DFT results

Formula; System; Functional; Remark; Result
m-HfO₂(010) between two W(110) contacts (5.6 extra O/nm²); "added Si atom (bonded to 3 O at 1.64 to 1.73 Å and 1 W at 2.68 Å; 2.0 Å into the monoclinic HfO2(010) from the electrode's outer plane) at Si on Hf's site (2.0 Å into the monoclinic HfO2(010) from the electrode's outer plane) in a stack"; r²SCAN ΔSCF; "atoms' shifts narrowly missed their lab check; one small model of the interface; includes a wider rearrangement of the stack; the oxide's binding energies are probably too high"; Si 2p BE (vs. EF, calibrated to one measured line) 101.53 eV
amorphous SiO₂ capacitor with TaN(001) electrodes and 4.0 excess O atoms per nm²; "Si atom (bonded to 3 O at 1.63 to 1.65 Å and 1 N at 1.69 Å; bonded to the added N; 2.9 Å into the amorphous SiO2 from the electrode's outer plane) at interstitial N (2.0 Å into the amorphous SiO2 from the electrode's outer plane) in a stack"; PBEsol ΔSCF on r²SCAN geometries; "atoms' shifts narrowly missed their lab check; one small model of the interface; atoms move off their sites; the oxide's binding energies are probably too high"; Si 2p BE (vs. EF, calibrated to one measured line) 101.85 eV
amorphous HfO₂ film on amorphous InGa₃Zn₂O₈; "added Si atom (bonded to 4 O at 1.62 to 1.66 Å; 3.0 Å into the amorphous InGa3Zn2O8 from the interface) at Si on Ga's site with added H (charge +2; 1.8 Å into the amorphous InGa3Zn2O8 from the interface) in a stack"; PBEsol ΔSCF on HSE06 geometries; "atoms' shifts narrowly missed their lab check; one small model of the interface; includes a wider rearrangement of the stack"; XPS binding energy of Si 2p from the valence-band edge of amorphous InGa₃Zn₂O₈, with single-line calibration to experiment 100.72 eV
orthorhombic Hf0.5Zr0.5O2 between W(001) electrodes with 6.0 more O per nm²; "added Si atom (bonded to 4 O at 1.60 to 1.70 Å; 3.5 Å into the orthorhombic Hf0.5Zr0.5O2 from the electrode's outer plane that the polarization points towards) at Si on Zr's site (3.5 Å into the orthorhombic Hf0.5Zr0.5O2 from the electrode's outer plane that the polarization points towards) in a stack"; r²SCAN ΔSCF; "atoms' shifts narrowly missed their lab check; one small model of the interface; the stack has a lower, rebuilt form; atoms move off their sites; the oxide's binding energies are probably too high"; Si 2p BE (vs. EF, calibrated to one measured line) 103.36 eV